Calculated properties

crystal  space group  case  theory  remark  result  experiment
TaRuPd4  F-43m  -  LDA  -  density of states within about 0.2 eV of the Fermi level 1.033 states/eV per atom; spin polarisation near the Fermi level -4.89 %; largest spin moment on one atom 0.436 μB  -
Cr2ZnC  R-3m  -  HSE06  doubtful: it includes the strain energy of another functional's geometry  formation energy 0.55 eV per atom  -
VO  F-43m  -  HSE06  not the ground state  calculated band gap 0.00 eV  -
K2MnBr4  I4/mmm  -  PBEsol  not the ground state  lowest optical phonon at the zone centre (negative if imaginary) 24.83 cm⁻¹  -
Sr6AsP2At3  C2/m  +2% uniaxial strain along [100], other dimensions held  HSE06  -  calculated smallest direct gap 2.171 eV  -
Cs2SiF6  Fm-3m  constrained to the Cs2GeF6 lattice  PBEsol  -  lowest optical phonon at the zone centre (negative if imaginary) 55.67 cm⁻¹; mean electronic relative permittivity 2.016; long-wavelength refractive index (mean over directions) 1.420; birefringence (extraordinary less ordinary index) 0.000  unstrained Cs2SiF6 (cubic, Fm-3m): refractive index 1.391 (at 589 nm)
Ti8FeCo3In4  P1  at p = 8 GPa  r2SCAN  -  longest distance from In to its first shell of neighbours 3.067 Å; change in volume -5.987 %  -
Mo2Co3Si4  Imm2  -  MACE-MPA-0 (machine-learned potential)  -  formation energy -0.26 eV per atom  -
C10F8  P21/c  +2.4% uniaxial strain along [010]  r2SCAN+D3(BJ)  -  calculated band gap 3.30 eV  -
Hf3Zr3CoBi2  P-62m  (0001) plane strained biaxially by -0.5%  r2SCAN  -  lattice constant a 7.804 Å; lattice constant c 3.664 Å; density 11.05 g/cm³; mean distance to the nearest neighbour 2.821 Å; shortest distance from Bi to its first shell of neighbours 3.021 Å; longest distance from Bi to its first shell of neighbours 3.078 Å  -
C10H10Br2N2Pd  C2/m  -  r2SCAN+rVV10  -  volume 11.7 Å³ per atom  -
ordered Sb3Te0.5Se1.5  Pm  -  SOGGA  -  density of states within about 0.2 eV of the Fermi level 0.456 states/eV per atom  -